Calculated properties

| Formula | Space group | System | Functional | Result |
|---|---|---|---|---|
| Ni2In-type Co₂Ge (0001) | - | - | r2SCAN | specific surface energy 1.1 J/m2 |
| ThSiO4 | P21/c | put: donor, on: cation, density: saturated, kelvin: 500, level: hse06-edges | py-sc-fermi, on r2SCAN's energies with HSE06's band edges | log₁₀(ne/cm⁻³) at 500 K 4.6; log10 of the dissolved n-type dopant concentration (atoms/cm³) 18.5; depth of EF below the CBM at 500 K 1.65 eV |